formula, system, method, longest C-H bond length in the adsorbate [angstrom], C–O bond length in the adsorbate [angstrom], O–H bond length in the adsorbate [angstrom]
adsorbed CH3OH on Rh(111) (cyclopentadienyl precoverage 1.9 nm⁻²), surface cell area 1.57 nm², rev-vdW-DF2, 1.11, 1.43, 0.99